With PBEsol on HSE06 geometries, we obtain for the point defect Ir_Si in alpha-quartz SiO2 (charge -3, spin 1, about C1 symmetry, nucleus: O with 1 Si at 1.69 Å and 1 Ir at 1.91 Å, part of the defect, 1.91 Å from the atom with the most spin) (remark: the ground state is unsure) an isotropic ¹⁷O hyperfine coupling a of -5.81 MHz, an axial ¹⁷O hyperfine coupling b (A∥ = a + 2b) of -15.5 MHz and a net spin on the atom (in its Voronoi cell) of 0.236 electrons.

With r2SCAN on HSE06 geometries, we obtain for a Vac_O-N_O pair in monoclinic HfO2 (charge 0, spin 1/2, on the O site with 4 Hf at a mean 2.20 Å and the O site with 3 Hf at a mean 2.08 Å, about C1 symmetry, nucleus: O with 4 Hf at 2.15 to 2.28 Å, 6.05 Å from the atom with the most spin) (remark: in a test radical the isotropic part was over 25% off the all-electron value) an isotropic ¹⁷O hyperfine coupling a of -10.3 MHz and an axial ¹⁷O hyperfine coupling b (A∥ = a + 2b) of -1.14 MHz.